DFT results

LiYOS (P4/nmm, #129) by HSE06 => calculated band-gap energy 4.1 eV
K2Li2ZrTe4 (C222, #21) by PBEsol => wavenumber of the lowest-lying optical phonon at the Brillouin zone centre (negative if imaginary) 31.02 cm⁻¹, average high-frequency dielectric constant 5.307, directionally averaged long-wavelength refractive index 2.304
1T-VSe2, (0001) biaxial strain, ε = -0.8% by LDA (remark: doubtful) => wavenumber of the lowest-lying optical phonon at the Brillouin zone centre (negative if imaginary) 154.0 cm⁻¹
K5ClI4 (Immm, #71) by SCAN+rVV10 (remark: doubtful: it includes the strain energy of another functional's geometry) => formation energy from the elements -1.9 eV/atom
3R-InSe, ε_[11-20] = -0.8%, uniaxial by rev-vdW-DF2 => ΔE vs. the undeformed cell 0.357 meV atom⁻¹, uniaxial stress σ (positive in tension) -0.426 GPa
Ag2ZnGa (Cmmm, #65) by MACE-MPA-0 (machine-learned potential) => bulk modulus B_0 67 GPa
AlIn3P3Sb (Pm, #6), ε_[100] = +1.2%, uniaxial by HSE06 => calculated band-gap energy 0.8 eV
GeSSe (P-3m1), on the lattice of HfSSe by rVV10 => wavenumber of the lowest-lying optical phonon at the Brillouin zone centre (negative if imaginary) 20.15 cm⁻¹
CdMnTe2 (Pmm2), on the lattice of CdZnTe2 by PBEsol (remark: without LO-TO splitting) => highest phonon wavenumber at q = 0 (without LO–TO splitting) 205 cm⁻¹
BaLaZn2Si2 (P-3m1, #164), (0001) biaxial strain, ε = -1% by SevenNet-l3i5 (machine-learned potential) (remark: without LO-TO splitting) => highest phonon wavenumber at q = 0 (without LO–TO splitting) 262 cm⁻¹
InGa3As4 (I-42m) by PBEsol (remark: doubtful: the gap is so narrow that the bands may be crossed or inverted) => calculated band-gap energy 0.1 eV; vs experiment: In0.25Ga0.75As (alloy, F-43m): band gap 1.18 eV (film, strained on GaAs, optical measurement)
L12 TiPd3, (001) biaxial strain, ε = -2% by r²SCAN (remark: without LO-TO splitting) => highest phonon wavenumber at q = 0 (without LO–TO splitting) 230 cm⁻¹